According to DFT-r2SCAN, PtTe<sub>5</sub>(0001) surface [No. 164] has an electron work function of 5.14 eV.
According to DFT-r2SCAN, PdCu<sub>5</sub>Al<sub>2</sub>(111) surface [No. 123] has an electron work function of 4.67 eV.
According to r2SCAN+rVV10, Pd<sub>5</sub>ZnAl<sub>2</sub>(201) surface [No. 55] has an electron work function of 4.79 eV.
According to r2SCAN+rVV10, Ge<sub>2</sub>Te<sub>3</sub>(10-12) surface [No. 162] has an electron work function of 4.80 eV.
At the DFT-r2SCAN level, Fe<sub>7</sub>Co<sub>2</sub>(10-16) surface [No. 164] shows an electron work function of 4.15 eV.
According to DFT-r2SCAN, hcp nickel(10-10) surface has an electron work function of 4.73 eV. In experiments on Ni (Fm-3m), the work function is 5.35 eV.
According to r2SCAN+rVV10, Zr<sub>5</sub>CuBi<sub>3</sub>(10-10) surface [No. 193] has an electron work function of 4.08 eV.
At the DFT-r2SCAN level, the (100) surface of spinel LiTi2O4 [Fd-3m] shows an electron work function of 2.58 eV.
At the DFT-r2SCAN level, the (10-3) surface of Hg4In3 [P-1] shows an electron work function of 3.98 eV.
At the r2SCAN+D4 level, Y<sub>2</sub>SeCl<sub>2</sub>(0001) surface [No. 166] shows an electron work function of 3.54 eV.
According to DFT-r2SCAN, Co<sub>7</sub>Al<sub>3</sub>(110) surface [No. 123] has an electron work function of 4.85 eV.
At the DFT-r2SCAN level, the (010) surface of Sc3Ir [Pnma] shows an electron work function of 2.97 eV.
According to DFT-r2SCAN, Ti<sub>6</sub>VO<sub>12</sub>(3-1-21) surface [No. 148] has an electron work function of 4.17 eV.
At the DFT-r2SCAN level, FeIr<sub>2</sub>(015) surface [No. 71] shows an electron work function of 4.98 eV.
According to DFT-r2SCAN, Zr<sub>2</sub>Co(312) surface [No. 140] has an electron work function of 3.77 eV.
At the DFT-r2SCAN level, orthorhombic perovskite SrNbO<sub>3</sub>(121) surface shows an electron work function of 2.64 eV.
At the DFT-r2SCAN level, LaPd<sub>2</sub>In(10-13) surface [No. 194] shows an electron work function of 3.30 eV.
According to DFT-r2SCAN, Nb<sub>5</sub>Al(131) surface [No. 65] has an electron work function of 4.53 eV.
At the DFT-r2SCAN level, Gd<sub>2</sub>Ni<sub>2</sub>In(061) surface [No. 65] shows an electron work function of 3.36 eV.
At the DFT-r2SCAN level, Sc<sub>4</sub>Co<sub>4</sub>Ge<sub>7</sub>(310) surface [No. 139] shows an electron work function of 3.73 eV.
According to DFT-r2SCAN, the (101) surface of MgHf2N3 [Pnma] has an electron work function of 2.20 eV.
According to DFT-r2SCAN, Fe<sub>2</sub>Zn(21-30) surface [No. 164] has an electron work function of 4.51 eV.
At the r2SCAN+rVV10 level, the (123) surface of Sc5Pd4Si6 [Immm] shows an electron work function of 4.23 eV.
At the DFT-r2SCAN level, ZrTi<sub>2</sub>N(10-12) surface [No. 194] shows an electron work function of 3.71 eV.
According to DFT-r2SCAN, ScTi<sub>2</sub>N<sub>2</sub>(010) surface [No. 12] has an electron work function of 3.11 eV.
At the DFT-r2SCAN level, TaNi<sub>4</sub>Al<sub>3</sub>(01-18) surface [No. 166] (non-spin-polarized) shows an electron work function of 4.58 eV.
According to r2SCAN+rVV10, Ge<sub>3</sub>SbTe<sub>6</sub>(40-3) surface [No. 11] has an electron work function of 4.88 eV.
According to DFT-r2SCAN, Y<sub>2</sub>Se(10-17) surface [No. 166] has an electron work function of 2.77 eV.
According to DFT-r2SCAN, Zr<sub>5</sub>TaC<sub>6</sub>(131) surface [No. 12] has an electron work function of 3.67 eV.
According to DFT-r2SCAN, YCo<sub>2</sub>Ge<sub>2</sub>(001) surface [No. 139] has an electron work function of 2.86 eV.
At the r2SCAN+rVV10 level, Sb<sub>3</sub>Te<sub>2</sub>S<sub>2</sub>(310) surface [No. 12] shows an electron work function of 4.34 eV.
At the DFT-r2SCAN level, Mn<sub>6</sub>CoOs(311) surface [No. 65] shows an electron work function of 4.05 eV.